First-principles data

1. L12 LaPb3, -2% biaxial strain in the (001) plane: DFT-LDA DOS near EF (about ±0.2 eV) 0.632 states/eV per atom, avg. in-plane stress (+ = tension) -1.341 GPa
2. bct elemental tin (space group I4/mmm): WC DOS near EF (about ±0.2 eV) 0.555 states/eV per atom, mean magnitude of the group velocity on the Fermi surface 15.11 10⁵ m/s
3. monoclinic ordered Ta0.2Nb0.8N (space group Cm), +3% biaxial strain in the (001) plane, other dimensions held: rev-vdW-DF2 DOS near EF (about ±0.2 eV) 0.093 states/eV per atom
4. RuMn (space group Cmmm): optB88-vdW (remark: not the ground state) DOS near EF (about ±0.2 eV) 1.393 states/eV per atom, mean magnitude of the group velocity on the Fermi surface 3.360 10⁵ m/s, spin polarization near the Fermi level 41.04 %, max. atomic spin moment ms 2.831 μ_B
5. HfMoCN (space group P3m1): DFT (PBE) DOS near EF (about ±0.2 eV) 0.369 states/eV per atom, mean magnitude of the group velocity on the Fermi surface 3.500 10⁵ m/s
6. cubic AuAgZn2 (space group Fm-3m), +0.8% biaxial strain in the (001) plane: DFT (PBEsol) DOS near EF (about ±0.2 eV) 0.234 states/eV per atom, mean magnitude of the group velocity on the Fermi surface 14.31 10⁵ m/s, avg. in-plane stress (+ = tension) -0.620 GPa
7. B2 nickel monoaluminide, at 2 GPa: DFT (PBE) DOS near EF (about ±0.2 eV) 0.419 states/eV per atom, mean magnitude of the group velocity on the Fermi surface 7.322 10⁵ m/s
8. hexagonal Co2Cu3Al3 (space group P-6m2): DFT (PBE) DOS near EF (about ±0.2 eV) 0.667 states/eV per atom, spin polarization near the Fermi level -3.85 %, max. atomic spin moment ms 0.158 μ_B
9. tetragonal AlCu (space group P4/mmm), +1.5% biaxial strain in the (001) plane: vdW-DF-cx DOS near EF (about ±0.2 eV) 0.315 states/eV per atom, mean magnitude of the group velocity on the Fermi surface 9.493 10⁵ m/s, avg. in-plane stress (+ = tension) 2.146 GPa
10. rock salt cerium monoxide, -1.5% biaxial strain in the (111) plane, other dimensions held: PBE+SOC (remark: doubtful) DOS near EF (about ±0.2 eV) 1.460 states/eV per atom
11. monoclinic ordered W0.25Mo0.75 (space group P2/m), +4.5% uniaxial strain along [100]: rVV10 DOS near EF (about ±0.2 eV) 0.595 states/eV per atom, mean magnitude of the group velocity on the Fermi surface 6.504 10⁵ m/s, E_strain 26.34 meV atom⁻¹, σ (uniaxial, tension positive) 11.35 GPa
12. LaSc2AlN4 (space group I-4m2), on the lattice of InSc2AlN4: DFT (PBE) DOS near EF (about ±0.2 eV) 0.112 states/eV per atom
13. cubic MoCo3 (space group Pm-3m): DFT (PBE) DOS near EF (about ±0.2 eV) 0.822 states/eV per atom, mean magnitude of the group velocity on the Fermi surface 2.380 10⁵ m/s, spin polarization near the Fermi level -5.65 %, max. atomic spin moment ms 0.277 μ_B
14. anti-rutile dititanium nitride, -2.4% biaxial strain in the (001) plane, other dimensions held: rSCAN DOS near EF (about ±0.2 eV) 0.443 states/eV per atom
15. tetragonal ordered CdS0.2Te0.8 (space group I4/mmm): DFT (PBE) DOS near EF (about ±0.2 eV) 0.333 states/eV per atom
16. hexagonal TaWS2Se2 (space group P-6m2), -0.8% uniaxial strain along [11-20]: DFT-LDA DOS near EF (about ±0.2 eV) 0.462 states/eV per atom
17. tetragonal CdFeO2 (space group P4/mmm): r2SCAN meta-GGA DOS near EF (about ±0.2 eV) 0.349 states/eV per atom, mean magnitude of the group velocity on the Fermi surface 3.835 10⁵ m/s, spin polarization near the Fermi level -63.67 %, max. atomic spin moment ms 3.404 μ_B
18. Mg3Cu5 (space group C222), -1% uniaxial strain along [001]: DFT (PBEsol) DOS near EF (about ±0.2 eV) 0.310 states/eV per atom, E_strain 0.389 meV atom⁻¹, σ (uniaxial, tension positive) -0.931 GPa
19. orthorhombic ThAu (space group Cmcm), +1% biaxial strain in the (001) plane: rVV10+SOC DOS near EF (about ±0.2 eV) 1.097 states/eV per atom, mean magnitude of the group velocity on the Fermi surface 2.988 10⁵ m/s
20. orthorhombic Ni3Au2Cd3 (space group Pmmm): r2SCAN meta-GGA (remark: doubtful) DOS near EF (about ±0.2 eV) 0.369 states/eV per atom
21. Ir2NiSi6 (space group Immm): DFT (PBE) DOS near EF (about ±0.2 eV) 0.250 states/eV per atom
22. orthorhombic TaRuIrCo (space group Pmmm), -0.5% biaxial strain in the (100) plane: r2SCAN meta-GGA DOS near EF (about ±0.2 eV) 0.757 states/eV per atom, mean magnitude of the group velocity on the Fermi surface 4.198 10⁵ m/s, E_strain 0.870 meV atom⁻¹, avg. in-plane stress (+ = tension) -2.050 GPa
23. HfZrTaNb2N5 (space group Imm2), +1.2% shear strain between [001] and [100]: vdW-DF-C09 DOS near EF (about ±0.2 eV) 0.369 states/eV per atom
24. B2 NiTi: WC DOS near EF (about ±0.2 eV) 1.353 states/eV per atom, mean magnitude of the group velocity on the Fermi surface 3.484 10⁵ m/s